HSE06 predicts that Ta replacing Ti (site 3 of 3) in Ti3VAl2C2 [P-3m1, trigonal] (16.7% Ta) has a density of states within about 0.4 eV of the Fermi level of 0.287 states/eV per atom.
HSE06 predicts that Co replacing Cr (site 1 of 2) in Cr3C2 [Cmcm, orthorhombic] (1 in 18) has a density of states within about 0.4 eV of the Fermi level of 0.450 states/eV per atom.
r2SCAN gives Lu replacing Nb in A15 Nb3Al (4.17% Lu) a density of states within about 0.4 eV of the Fermi level of 1.090 states/eV per atom.
PBEsol predicts that Ti3VO6 [Pm, monoclinic] has a density of states within about 0.4 eV of the Fermi level of 0.448 states/eV per atom, a spin polarisation near the Fermi level of -0.78 % and a largest spin moment on one atom of 0.177 μB.